| compound | space group | case | method | remark | result |
|---|---|---|---|---|---|
| CH3NCH adsorbed on Al3Sc(111) exposing both Al and Sc atoms | - | - | r²SCAN+rVV10//rev-vdW-DF2 | the same calculation in rev-vdW-DF2 missed its lab check | formation energy referenced to gas-phase CH4, NH3 and H2 1.89 eV |
| Cu(111) with one Cu atom 4.1 Å below the surface replaced by B | - | - | rev-vdW-DF2 | - | B height above the topmost atoms of the clean surface -4.06 Å; off-centre displacement of the boron atom 0.31 Å; minimum B–Cu interatomic distance 2.28 Å; net Bader charge of B -0.27 e; maximum displacement of the host atoms 0.18 Å |
| amorphous In-Ga-Zn oxide (In:Ga:Zn = 3:1:2) | - | In atom (bonded to 5 O; to 6 O without the defect; 3.79 Å from the defect) at an O vacancy holding two H (charge +2; as one H on metal and a hydroxyl; the missing O was bonded to 1 In, 1 Ga and 2 Zn; nearest metals Zn at 1.7 Å, Ga at 2.0 Å, Zn at 2.1 Å, In at 3.0 Å and Ga at 3.4 Å) | HSE06 on r²SCAN geometries | such values missed their lab check, which had only other elements; a learned potential made the glass; includes a lasting rearrangement of the glass; the sign means little, as η is near 1 | ¹¹⁵In nuclear quadrupole coupling constant (C_Q) 206 MHz |
| β-Si3N4(0001) slab capped with 6.0 NH2/nm² and 6.0 NH/nm² | - | etch step (*N)2(*NH)SiCl + HF(g) → (*N)2SiClF···*NH2 (HF adding across the Si-N back bond (to *NH)), periodic slab with a lateral area of 1.50 nm² | transition-state theory on HSE06-D3(BJ)//r²SCAN+rVV10 with a ωB97M-V cluster correction | r2SCAN+rVV10 missed its lab check on barriers | log10 of the reaction rate per free site in s⁻¹ from the gas phase at 1 Torr and 250 °C -7.2; log10 of the reaction rate per free site in s⁻¹ from the gas phase at 1 Torr and 600 °C -3.4; common logarithm of the rate coefficient in s⁻¹ for crossing the barrier from the adsorbed state at 25 °C -16.1; common logarithm of the rate coefficient in s⁻¹ for crossing the barrier from the adsorbed state at 250 °C -3.9; common logarithm of the rate coefficient in s⁻¹ for crossing the barrier from the adsorbed state at 600 °C 2.6 |
| the gas-phase reaction SiCl3(CH2CH2CH3) + Si(O)(OSiH3)3 → SiCl3(CH2CHCH3) + Si(OH)(OSiH3)3 | - | second reactant: a molecular model of a non-bridging oxygen, which is an Si-O radical; surface modeled: silica | PBE0-D3(BJ)//ωB97X-D3(BJ) | not checked against measurements | enthalpy of reaction at 298 K -107.4 kJ/mol |
| hydroxylated (101) surface of α-cristobalite SiO2, 4.9 OH nm⁻², all single silanols | - | reaction O-H* + Zr(NMe2)4 → O-Zr(NMe2)3* + HNMe2 (first ligand exchange), 1.63 nm² slab cell | ωB97M-V//r²SCAN+rVV10 | r2SCAN+rVV10 missed its lab check on barriers; no saddle was found; the barrier from the intact adsorbed state is unknown | ΔE‡_overall, largest rise from any state to a subsequent one, desorption step included 1.00 eV |
| a-In-Zn-O (cation ratio In:Zn = 1:5) | - | O atom (neighbours In at 2.10 Å (which has 5 O), Zn at 2.12 Å (4 O), In at 2.15 Å (6 O), In at 2.18 Å (5 O); 2.73 Å from the defect) at interstitial H (charge -1; as H on metal; nearest metals Zn at 1.7 Å, Zn at 1.9 Å, In at 2.5 Å, Zn at 2.6 Å and Zn at 2.7 Å) | r²SCAN ΔSCF | not checked against measurements; a learned potential made the glass; usually not the lowest form at this charge; without the cell's charged background, about 0.2 eV higher per unit of positive charge | EB(O 1s) − ⟨EB(O 1s, defect-free film)⟩ 0.37 eV |
| YAlGe | Cmcm | r2SCAN structure, axes a < c < b | r²SCAN + Boltzmann transport with a constant mean free path | not checked against measurements | transverse orbital magnetoresistance Δρ/ρ at Bλ = 100 T nm (averaged over three axes) 1.6 %; transverse orbital magnetoresistance Δρ/ρ at Bλ = 1000 T nm (averaged over three axes) 39 %; longitudinal orbital MR (three-axis average, field × mean free path = 100 T nm) 0.57 %; longitudinal orbital MR (three-axis average, field × mean free path = 1000 T nm) 15 % |
| amorphous InGaZnO4 (a-InGaZnO4) | - | O atom (neighbours Ga at 1.92 Å (which has 4 O), Ga at 1.94 Å (4 O), Zn at 1.99 Å (5 O), In at 2.28 Å (6 O); 2.47 Å from the defect) at an O vacancy (charge +2; the missing O was bonded to 2 In and 1 Ga; nearest metals Ga at 2.4 Å, In at 2.5 Å, In at 2.5 Å, Ga at 3.0 Å and Zn at 3.1 Å) | HSE06 on r²SCAN geometries | such values missed their lab check; a learned potential made the glass | ¹⁷O quadrupole coupling C_Q (eQV_zz/h) -2.86 MHz; quadrupole asymmetry parameter η 0.82 |
| Σ27 (115)[1-10] symmetric tilt grain boundary in CsCl-type RuAl | - | - | RPBE | not checked against measurements | grain-boundary energy, γGB 1.543 J/m^2 |
| a free-standing (101) film of 8 cation layers cut from polar orthorhombic (Pca21) ZrO2 | - | polar axis c, at -1.5% biaxial strain, bare, faces named by its polarization as cut | one-shot HSE06 on r²SCAN+rVV10 orbitals and geometries | not checked against measurements; the film left that phase as it relaxed, and what it became depends on the search | slab excess energy over the equally strained bulk, divided by the combined area of both faces 1.704 J/m^2; energy relative to the unstrained bulk monoclinic (P21/c) phase 556.5 meV per cation |
| C | Fd-3m | K on C's site, charge +1, 2 unpaired electrons, no free-carrier scattering, 1e20 defects/cm³ | r²SCAN + T-matrix and Boltzmann transport | this method missed its lab check on dopants that give free carriers; leaves out scattering by the defect's spin or reorientation | phonon thermal conductivity at 300 K with mean free paths limited to 20 nm by boundary scattering 59.4 W m⁻¹ K⁻¹; phonon thermal conductivity at 300 K with mean free paths limited to 100 nm by boundary scattering 149 W m⁻¹ K⁻¹; phonon thermal conductivity at 300 K with mean free paths limited to 1000 nm by boundary scattering 271 W m⁻¹ K⁻¹ |
| (110) face of silicon in which every outermost atom carries one hydrogen atom | - | reaction Si-H* + MoO2Cl2 → Si-Cl* + MoHO2Cl, lateral cell area: 1.25 nm² | r²SCAN+rVV10 | not checked against measurements | energy change of reaction from isolated reactants to adsorbed products 0.17 eV; overall energy change of reaction from isolated reactants to isolated products 0.56 eV; gaseous product desorption energy 0.39 eV |
| bare molybdenum(110) | - | reaction C2H3O* + H2 → C2H4O + H* at a full inhibitor layer of acetic acid (bound by AcOH → C2H3O* + O* + ½ H2; 3.9 per nm²), 1.54 nm² slab cell, gas phase at 10 Pa | transition-state theory on optB88-vdW//r²SCAN+rVV10 | r2SCAN+rVV10 missed its lab check on layers' densities and losses | Arrhenius activation energy at 250 °C, relative to the adsorbed state 0.45 eV; log10 of the rate constant from the adsorbed state in s⁻¹ at 250 °C 5.0; log10 of the rate constant of the reverse reaction in s⁻¹ at 250 °C 7.8; Ea for desorption of the gaseous product (Arrhenius, 250 °C) 1.17 eV; 250 °C desorption rate constant of the gaseous product, as log10(k/s⁻¹) 7.5; log10 of the reaction probability at 250 °C -7.8 |
| reaction dmbd* + O* → CH3C(CH)C(CH2)CH3* + OH* on Ru(10-11) | - | dmbd: 2,3-dimethylbutadiene | harmonic transition-state theory on rev-vdW-DF2 | this method missed its lab check on barriers | log10 of the forward rate constant in s⁻¹ at 200 °C, per site at unit coverages 2.1; log10 of the forward rate constant in s⁻¹ at 300 °C, per site at unit coverages 4.1; log10 of the forward rate constant in s⁻¹ at 400 °C, per site at unit coverages 5.6; lg(k_rev/s⁻¹) at 300 °C, site-normalised, unit coverages 4.4 |
| diamond-cubic germanium | Fd-3m | H_i-Si_Ge, at the measured lattice, charge -1, C3v symmetry, local vibrational mode: the highest of 3, mainly a stretch of Si-H | r2SCAN | the cell may be too small; rough, as the stretch pulls hard on its neighbours | H→D isotope shift of the defect's harmonic vibrational frequency -466.8 cm-1; ratio of harmonic wavenumbers before and after replacing the H atom in the defect with deuterium 1.397; ²⁸Si→³⁰Si isotope shift of the harmonic frequency for the defect's Si atom -1.3 cm-1 |
| dissociative electron attachment to gas-phase Ru(PF3)3 forming PF3⁻ and Ru(PF3)2 | - | - | B2GP-PLYP-D3(BJ)//ωB97X-D3(BJ) | not checked against measurements; a ground state's spin is unsure | thermochemical onset at 0 K 2.39 eV |
| H-covered AlN(0001)-2×2 with N adatoms | - | reaction NH2(g) + H* → NH3(g) (abstraction by a radical) at a surface N adatom, 1.00 nm² cell | HSE06-D3(BJ)//r²SCAN+rVV10 | not checked against measurements; the surface has already gained unpaired spins | adsorption energy before reaction (negative if bound) -1.93 eV |
| gaseous ScHEt2 | - | name: diethylhydridoscandium | r²SCAN-D4//ωB97X-D3(BJ) | not checked against measurements | VIE 7.96 eV; adiabatic ionization potential 7.32 eV; adiabatic EA (anion rearranges during geometry optimization) 0.48 eV; VDE of the rearranged anion 0.86 eV |
| the transition state of the gas-phase oxidative addition Ir(EtCp) + H2O → IrH(EtCp)(OH) | - | singlet path | ωB97X-D3(BJ) | - | magnitude of the imaginary wavenumber 1119 cm-1; Σq_Hirshfeld (atoms of reactant 1) 0.01 e |
| gaseous C6F5⁻ | - | singlet, anion of: pentafluorophenyl radical | ωB97X-D3(BJ) | - | zero-point vibrational energy (ZPVE) 1.273 eV |
| polar orthorhombic (Pca21) HfO2 with Ti on 12.5% of the cation sites | - | (111) film, 0% biaxial strain, one Hf28Ti4O64 SQS | r2SCAN | not checked against measurements | mean static dielectric constant at fixed strain 26.9; clamped out-of-plane dielectric constant of the film (static) 25.9; orientationally averaged ε∞ 4.97; static dielectric constant along the long a axis at fixed strain 22.4; ε22^S (static) 29.3; κ along the polar axis c (static, fixed strain) 29.1 |
| amorphous MoO3 with 4.1 OH per nm² (a model of molybdenum's native oxide) | - | reaction [C2H3O2]* + Hf(NMe2)4 → NMe2* + [C2H3O2]Hf(NMe2)3* (Hf(NMe2)4 = tetrakis(dimethylamido)hafnium) at a full inhibitor layer of acetic acid (bound by AcOH + OH* → C2H3O2* + H2O; 4.1 per nm²), 1.46 nm² cell, gas at 10 Pa | transition-state theory on r²SCAN+rVV10 | not checked against measurements; a lower path may exist; from a constrained structure, not a true saddle; includes a rearrangement of the surface; one patch of a glass that a learned potential made; the reference layer relaxed to a lower form; with estimated vibrations | Arrhenius activation energy at 250 °C, relative to the adsorbed state 0.43 eV; base-10 logarithm of the Arrhenius A factor for reaction from the adsorbed precursor state in s⁻¹ at 250 °C 12.6; log10 of the rate constant from the adsorbed state in s⁻¹ at 250 °C 8.5 |
| atomic N adlayer on Ir(111) | - | simulation cell of 1.03 nm² in the surface plane | rev-vdW-DF2 | - | Φ(θ = 1.0 nm⁻²) 5.77 eV; layer-averaged Bader charge of the adsorbates at a surface density of 1.0 nm⁻² -0.75 e; Φ(θ = 3.9 nm⁻²) 5.93 eV; layer-averaged Bader charge of the adsorbates at a surface density of 3.9 nm⁻² -0.73 e; Φ(θ = 5.8 nm⁻²) 6.12 eV; layer-averaged Bader charge of the adsorbates at a surface density of 5.8 nm⁻² -0.70 e |